Crystal, Symmetry, Functional, E_f [eV atom⁻¹]
Al3GaMg2O8, Cm, optB88-vdW, -3.00